First-principles data

[BEEF-vdW] Li2CsCl3 (Immm), on the lattice of Li2TlCl3 (remark: doubtful: the result may have an error that comes from the set-up or the analysis; without LO-TO splitting): top zone-centre optical mode = 361 cm^-1
[HSE06] Be3ZnSe4 (P-43m), at 10 GPa: theoretical Eg^dir = 3.351 eV
[r²SCAN0] ScInGe2O7 (#5), at the lattice parameters of YScGe2O7: theoretical Eg^dir = 5.626 eV
[r²SCAN] La4S2TeSeH4 (#12) (remark: without LO-TO splitting): top zone-centre optical mode = 1061 cm^-1
[BLYP] AlB2-type niobium diboride: density of states within about 0.2 eV of the Fermi energy = 0.383 states/eV per atom, mean Fermi velocity ⟨vF⟩ = 7.646 10⁵ m/s
[r²SCAN] Ir2HfSc (#123): basal-plane ρλ = 26.59 10⁻¹⁶ Ω m², ρλ figure of merit for c-axis transport = 6.311 10⁻¹⁶ Ω m²
[r²SCAN+rVV10] IrAuCu2 (R3m): mean atomic volume = 13.7 A^3/atom
[LDA+SOC] ZrHfSbN (#187): density of states within about 0.2 eV of the Fermi energy = 0.416 states/eV per atom
[GW (G0W0@PBEsol)] aluminium niobate (#13), ε_biax = +2% in the (100) plane: theoretical Eg^dir = 4.897 eV
[r²SCAN] Ti2CSi (#26) (remark: doubtful): EPC constant λ = 0.133, 300 K electron mean free path = 14.04 nm
[HSE06] Ga4AlN4P (#8): mixing energy relative to Al5N4P and Ga5N4P in the Imm2 structure = -20.34 meV per atom
[PBEsol] SnGePb6 (P3m1): formation energy = 0.32 eV atom⁻¹